{"formula": "Ru(0001) with 0.25 ML of O in hcp hollows, (2×2)", "case": "band of the antisymmetric Ru-O stretch of O bonded to Al and three Ru (one mode per cell) at the reacting site after the step AlMe3 → AlMe2* + Me*, A_cell = 1.0 nm²", "xc": "rev-vdW-DF2", "remark": "not checked against measurements; the product may have lower forms", "surface-normal component of the infrared intensity per cell [km/mol]": 0.1}